LaF3(0001) surface, top La atom (originally bonded to 9 F) carrying 1 Me2amd (the surface has 1 F fewer; Me2amd = N,N'-dimethylacetamidinate), 1.33 nm² supercell by r2SCAN+rVV10 => La Bader charge 2.36 e, total ligand charge by Bader partitioning -0.66 e, outward shift of the La atom 0.06 Å, minimum La-surface bond length 2.41 Å, number of remaining La–surface bonds 8